Calculated properties

At the HSE06 level, TiGeSe$_{3}$ (P-1, no. 2) shows a sizes of the largest moments within atomic spheres (Ti) of 0.82 μB.

According to HSE06, Sr$_{5}$Co$_{3}$F$_{19}$ (Cc, no. 9) has a sizes of the largest moments within atomic spheres (Co) of 3.20 μB and a sizes of the largest moments within atomic spheres (F) of 0.15 μB.

At the HSE06 level, AgFeO$_{4}$ (P-1, no. 2) shows a sizes of the largest moments within atomic spheres (Fe) of 3.19 μB, a sizes of the largest moments within atomic spheres (O) of 0.42 μB and a sizes of the largest moments within atomic spheres (Ag) of 0.28 μB.

At the HSE06 level, AcRhSbO6 (P-31c) shows a sizes of the largest moments within atomic spheres (O) of 0.11 μB.

At the HSE06 level, CoP2O7 (P-1) shows a sizes of the largest moments within atomic spheres (Co) of 0.97 μB.

According to HSE06, Sr$_{4}$BiO$_{6}$ (R-3c, no. 167) has a sizes of the largest moments within atomic spheres (O) of 0.13 μB and a sizes of the largest moments within atomic spheres (Bi) of 0.12 μB.

At the HSE06 level, K$_{2}$LiZnF$_{6}$ (Fm-3m, no. 225) shows a sizes of the largest moments within atomic spheres (Zn) of 0.29 μB and a sizes of the largest moments within atomic spheres (F) of 0.12 μB.

At the HSE06 level, CuAl$_{2}$S$_{4}$ (I-42m, no. 121) shows a sizes of the largest moments within atomic spheres (Cu) of 0.50 μB.